compound; symmetry; system; theory; electron work function [eV]; experimental value
tetragonal ZrNi₄As₂ (zirconium nickel arsenide); P4₂/mnm, tetragonal; (001) facet, 3.7 Å thick film; DFT-PBEsol; 4.62; -
monoclinic copper germanium selenide(010) slab; Cc, monoclinic; 5.9 Å thick film; DFT (r2SCAN); 5.49; -
β-iron monoboride(001) slab; -; 8.0 Å thick film; DFT-PBE; 4.70; FeB (Pnma): work function = 3.6 eV
carbon; -; B_C in a sheet, 3.12% B-doped; DFT (LDA); 5.48; -
NbMnB2; Amm2; (010) surface, 4.8 Å film; DFT-PBE; 4.23; -
rhombohedral Pd-Au compound PdAu(101̄0) slab; R3̄m, rhombohedral; 6.5 Å thick film; DFT-PBE; 5.21; -
hexagonal HfZr₂NbN₄ (hafnium zirconium niobium nitride); P6̄m2, hexagonal; (112̄0) facet, 7.7 Å thick film; DFT-PBE; 3.26; -
orthorhombic Pt₂InAs (platinum indium arsenide); Pmn2₁, orthorhombic; (100) facet, 7.4 Å thick film; DFT-PBEsol; 4.63; -